Computed values

Within MACE-MPA-0 (machine-learned potential), TaNb3AsBi3 in Pmm2, no. 25 (-1.2% [010] uniaxial strain) (remark: without LO-TO splitting) is found to have a highest zone-center phonon frequency of 201 cm-1.
Within EAM (force field), Ta2W4Mo in R-3m, no. 166 (remark: without LO-TO splitting) is found to have a highest zone-center phonon frequency of 218 cm-1.